First-principles data

Compound  Symmetry  Method  Total magnetic moment per atom [Bohr magnetons per atom]
InCuCaTe3  Cm  r²SCAN+rVV10  0.0
HfMoGe  Pnma  vdW-DF-cx  0.0
Sc3NSe3  Pnma  DFT-HSE06  0.0
BaMg2Ga2N4  P4/m  DFT-HSE06  0.0
HP-Bi2O3  -  DFT-r2SCAN  0.0
In5P3S3  Cm  DFT-r2SCAN  0.0
Rh6Sc2B  Fm-3m  DFT-r2SCAN  0.0
Be2GeSiN4  Pc  r²SCAN+rVV10  0.0
wolframite-type ScNbO4  P2/c  r²SCAN+rVV10  0.0
Pb2O3  P21/c  DFT-PBEsol  0.0
La3CoZn  C2/m  DFT-r2SCAN  0.0
Al2Cu2TeS3  C2  DFT-r2SCAN  0.0